thermal ALD of NiSi on Ni/Si-terminated NiSi(111) from NiCp(NO), then Si2Cl6, then H2, doses: 10 Pa for 2 s then 100 Pa for 10 s then 100 Pa for 10 s, with 5 s purges
functional: a mean-field microkinetic model on optB88-vdW//rev-vdW-DF2 (worse than guessing on published processes)
remark: this model missed its lab check; the model has no sink for the precursor's carbon, so any that stays limits growth; saturation is unsure, as dense layers rebuild the surface; no growth of NiSi, with solid Si3N4 favoured; that may be false, as this functional puts deposition too far uphill
net areal density of Ni atoms added per cycle at 100 °C: 0.00 atoms/nm²
net areal density of Si atoms added per cycle at 100 °C: 0.00 atoms/nm²